DFT results

Task: estimate the HSE result for As on Ge's site in KGeO(PO4) in Pna21 (site 4a at 0.25 0.75 0.81).
Answer: (+1/-1) CTL above the VBM 3.85 eV and (+1/-1) CTL below the CBM 1.79 eV

Q: What does r2SCAN with HSE06 band edges give for N on the As site in Ti₂RhIrAs₂ in Pm, #6 (1b (0.12 0.5 0.88), allowed μi giving the lowest defect E_form)?
A: The formation energy E_f of the defect with charge +2 for a Fermi level at the top of the valence band is 6.28 eV, the formation energy E_f of the defect with charge 0 for a Fermi level at the top of the valence band is 5.85 eV, the formation energy E_f of the defect with charge -1 for a Fermi level at the top of the valence band is 6.78 eV, the formation energy E_f of the defect with charge -2 for a Fermi level at the top of the valence band is 7.80 eV, the formation energy E_f of the defect with charge -3 for a Fermi level at the top of the valence band is 8.93 eV and the formation energy E_f of the defect with charge -4 for a Fermi level at the top of the valence band is 10.21 eV.

Task: estimate the r²SCAN result for Al₄B₆O₁₅ in R3, #146.
Answer: enthalpy of formation -2.9 eV atom⁻¹

Task: estimate the r2SCAN on a learned potential's paths result for In vacancy hopping in thortveitite-type In₂Si₂O₇ (ion charge: 3, path: the easiest).
Answer: barrier height for migration 2.03 eV

Task: estimate the r²SCAN result for the dilute limit of Mn doping in Y₃Ag₂Al₇ in R3̄m, #166 (remark: it replaces Ag; with a chemical potential of -0.32 eV for the replaced atom).
Answer: solution energy relative to the elemental solute 0.01 eV

Task: estimate the r²SCAN result for TlPd2Se3 in P-3m1.
Answer: formation energy relative to the convex hull 0.0 meV atom⁻¹, atomisation energy per atom 3.43 eV atom⁻¹, D_calc 7.66 g/cm^3 and DFT+SOC formation energy -0.435 eV atom⁻¹

Task: estimate the r2SCAN+rVV10 result for a (111) slab of double perovskite Cs₂NaYCl₆ (a half-occupied layer of Na termination above CsCl₃).
Answer: energy of occupied surface states above the valence band maximum 0.17 eV and half the trace of the surface stress tensor (tensile positive) 0.0 N/m

Task: estimate the r2SCAN+rVV10 result for a random substitutional alloy of GaSe₁₋ₓSₓ (x = 0.625) in P6₃/mmc, #194.
Answer: mean nearest-neighbour Ga–Se distance 2.44 Å and mean nearest-neighbour Ga–S distance 2.34 Å

Q: What does HSE give for N on P's site next to S on P's site in zinc-blende GaP in F-43m (remark: shallow levels aren't counted)?
A: The q_max (most positive stable charge) is 1 e.

Q: What does r²SCAN give for Ni2O(PO4) in I41/amd?
A: The enthalpy of formation is -1.7 eV atom⁻¹.

Task: estimate the r2SCAN+rVV10 with HSE06 band edges result for Te vacancy in LaGaTe2 in P21/m (site 2e at 0.72 0.25 0.93).
Answer: unpaired-spin count for q = +2 0.00, unpaired-spin count for q = +1 1, unpaired-spin count for q = 0 0.00 and unpaired-spin count for q = -3 1

Task: estimate the r²SCAN result for the (0001) surface of CaZrO3 in R-3 (ending in Ca over 3 O, from the bulk band edges).
Answer: conduction band minimum below the vacuum level -0.9 eV

Q: What does r2SCAN with HSE06 band edges give for Cr on the Al site in w-AlN (at the allowed chemical potentials that minimize its formation energy)?
A: The formation energy E_f of the defect with charge +3 for a Fermi level at the top of the valence band is -1.89 eV, the formation energy E_f of the defect with charge +2 for a Fermi level at the top of the valence band is -1.72 eV, the formation energy E_f of the defect with charge +1 for a Fermi level at the top of the valence band is -1.08 eV, the formation energy E_f of the defect with charge 0 for a Fermi level at the top of the valence band is 1.82 eV, the formation energy E_f of the defect with charge -1 for a Fermi level at the top of the valence band is 5.76 eV and the formation energy E_f of the defect with charge -2 for a Fermi level at the top of the valence band is 10.89 eV.

Q: What does r²SCAN give for a (112̄0) slab of Sm₃MnAlS₇ in P6₃, #173 (Sm termination above SmS₂, from the bulk band edges) (remark: 4f levels left out)?
A: The VBM depth below vacuum is 4.0 eV.

Q: What does r²SCAN give for a (301) slab of CoPt₈ in I4/mmm, #139 (CoPt₈ termination above CoPt₈)?
A: The half the trace of the surface stress tensor (tensile positive) is 4.3 N/m.

Task: estimate the r2SCAN+rVV10 result for a random substitutional alloy of HfₓZr₁₋ₓS₃ (x = 0.9) in P2₁/m, #11.
Answer: mixing energy 0.0 meV atom⁻¹, ΔH_mix/[x(1 − x)] 0.001 eV per shared site, D_calc 5.39 g/cm^3 and relative volume deviation from Vegard's law 0.0 %

Task: estimate the HSE result for the (11-1) surface of MgGa2TeO6 in C2/c (ending in GaO over MgO, from the bulk band edges).
Answer: VBM depth below vacuum 6.9 eV

Task: estimate the r2SCAN with HSE06 band edges result for Al on Zr's site in SrZrF6 in Cmme (remark: further charges may be stable).
Answer: (0/-1) CTL above the VBM 2.05 eV and (0/-1) CTL below the CBM 6.67 eV

Q: What does r²SCAN give for a dilute Ta solute in Cr2AlC MAX phase in P63/mmc (remark: it replaces Cr; with a chemical potential of -0.06 eV for the replaced atom)?
A: The solution energy relative to the elemental solute is -0.36 eV.

Task: estimate the HSE result for a missing O atom in Ba₂Mg(BO₃)₂ in R3̄m, #166.
Answer: (+2/+1) CTL above the VBM 2.69 eV, (+2/+1) CTL below the CBM 3.92 eV, (+1/0) CTL above the VBM 3.24 eV, (+1/0) CTL below the CBM 3.37 eV, (0/-1) CTL above the VBM 5.11 eV and (0/-1) CTL below the CBM 1.49 eV

Q: What does r2SCAN+rVV10 with HSE06 band edges give for C on the As site in CdAlAsSe in R3m, #160?
A: The (0/-1) CTL above the VBM is 0.07 eV and the (0/-1) CTL below the CBM is 1.93 eV.

Task: estimate the r2SCAN+rVV10 result for the (001) surface of Rb2PdSe2 in Immm (ending in Rb over PdSe2, from the bulk band edges).
Answer: conduction band minimum below the vacuum level 1.2 eV

Task: estimate the r2SCAN+rVV10 result for 2H-VS₂.
Answer: computed smallest direct band-gap energy Eg,dir 0.25 eV

Q: What does DD-RSH-CAM give for P on S's site in Sc2S3 in Fddd (site 32h at 0.12 0.37 0.21)?
A: The (+3/+1) CTL above the VBM is 0.95 eV, the (+3/+1) CTL below the CBM is 1.43 eV, the (+1/0) CTL above the VBM is 1.06 eV, the (+1/0) CTL below the CBM is 1.31 eV, the (0/-1) CTL above the VBM is 1.07 eV and the (0/-1) CTL below the CBM is 1.31 eV.

Q: What does r2SCAN+rVV10 give for Nb₅S₈ in P312, #149?
A: The exfoliation energy (E_exf) is 28.8 meV Å⁻², the energy of exfoliation is 21 meV atom⁻¹, the density of states D(EF) of the free-standing layer is 0.29 per eV per atom, the work function W of the 2D sheet is 6.18 eV and the M_tot (monolayer) is 0.36 μB per formula unit.

Task: estimate the r²SCAN result for a (001) slab of La₂Al₂Ge₃ in C2/m, #12 (La termination above Ge).
Answer: half the trace of the surface stress tensor (tensile positive) -0.3 N/m

Task: estimate the r2SCAN+rVV10 result for a (102) slab of chalcostibite CuSbS₂ (S termination above 2 Cu, from the bulk band edges).
Answer: conduction band minimum below the vacuum level 4.0 eV
In experiments on CuSbS2 (Pnma), the electron affinity is 3.43 eV (XPS).

Q: What does r2SCAN with HSE06 band edges give for Mg on Sc's site in Ba2ScSbO6 in Fm-3m (remark: further charges may be stable)?
A: The full width at half maximum of the emission band at room temperature for electron capture at charge 0 is 0.59 eV.

Q: What does HSE06 on a learned potential's paths give for O vacancy hopping in O1-NiO₂ (ion charge: -2, path: the easiest)?
A: The barrier height for migration is 2.44 eV.

Task: estimate the r²SCAN result for a (101) slab of GdCo₂Si₂ in I4/mmm, #139 (a half-occupied layer of Gd termination above Co).
Answer: work function 3.3 eV

Task: estimate the r²SCAN result for a neutral missing La atom in LaIrIn₅ in P4/mmm, #123 (La-rich conditions).
Answer: E_f 3.0 eV

Q: What does r2SCAN+U give for CaNi₄O₈ in R3̄m, #166?
A: The shortest Ni–O bond length is 1.87 Å and the shortest Ca–O bond length is 2.36 Å.